First-principles data

(11-20)-oriented rhombohedral Li2 Nb1 O6 Ta1 surface (space group R-3), 7.8 Å film
functional: PBEsol
remark: doubtful: it includes the strain energy of another functional's geometry
surface energy: 1.37 J/m2